Within r²SCAN, Ti3Ta2C4 (titanium tantalum carbide) (space group C2/m, no. 12) is found to have a d_NN(Ti–C) of 2.10 angstrom and a d_NN(Ta–C) of 2.12 angstrom.